Calculated properties

OsAl [Pm-3m], randomly placed Os atoms on Al sites, 6.1 per 100 lattice sites, or 12% of the Al sites, begun with parallel moments
functional: LDA on PBEsol geometries
remark: relaxed without spin
Fermi-level DOS per atom: 0.70 states/(eV atom)

AlNi [Pm-3m], random substitution of aluminum by tungsten, 6% of Al sites, equivalent to 2.8 per 100 total lattice sites
functional: LDA on PBEsol geometries
Fermi-level DOS per atom: 0.43 states/(eV atom)

W2N [I41/amd], freestanding (100) thin film (t = 0.21 nm), number of atomic layers N = 1
functional: r²SCAN
remark: magnetic here, unlike the bulk, perhaps spuriously
Fermi-level DOS per atom: 0.759 states/(eV atom)

ScAl2 [Fd-3m], freestanding (100) thin film (t = 0.5 nm), 5 atomic layers, symmetric Al termination
functional: r²SCAN
Fermi-level DOS per atom: 0.333 states/(eV atom)

CoSi2 [Fm-3m], randomly placed Al atoms on Si sites, 2.9 per 100 lattice sites, or 4% of the Si sites
functional: LDA on PBEsol geometries
Fermi-level DOS per atom: 0.37 states/(eV atom)

Al3Cu2 [P-3m1], freestanding (11-20) thin film (t = 1.23 nm), number of atomic layers N = 6
functional: RPBE on rescaled r2SCAN geometries
Fermi-level DOS per atom: 0.308 states/(eV atom)

Ta [Im-3m], random substitution of tantalum by ruthenium, 3.0 defects per 100 lattice sites
functional: r2SCAN on PBEsol geometries
Fermi-level DOS per atom: 1.1 states/(eV atom)

Ti [P63/mmc], freestanding (10-10) thin film (t = 1.78 nm), 14 atomic layers thick, outermost Ti layer on each side 0.85 Å from the subsurface layer before relaxation
functional: r²SCAN
remark: magnetic here, unlike the bulk, perhaps spuriously; functionals differ widely on its moments; the density wasn't fully converged; its bands differ slightly from the self-consistent ones
Fermi-level DOS per atom: 0.897 states/(eV atom)

ZrSi2 [Cmcm], free-standing [001] nanowire (d = 0.84 nm), Zr4Si8 per period, 12 atoms in total
functional: PBEsol on rescaled r2SCAN geometries
Fermi-level DOS per atom: 0.818 states/(eV atom)

Ru [P63/mmc], random substitution of ruthenium by zinc, 12.0 defects per 100 lattice sites
functional: LDA on PBEsol geometries
Fermi-level DOS per atom: 0.85 states/(eV atom)

Rh [Fm-3m], random substitution of rhodium by chlorine, 2.9 defects per 100 lattice sites
functional: LDA on PBEsol geometries
Fermi-level DOS per atom: 1.2 states/(eV atom)

AlIr [Pm-3m], random substitution of iridium by chlorine, 24% of Ir sites, equivalent to 11.8 per 100 total lattice sites
functional: LDA on PBEsol geometries
remark: the lattice partly rebuilt itself on relaxing; a cell changed shape, which a film might not allow; not fully relaxed
Fermi-level DOS per atom: 0.25 states/(eV atom)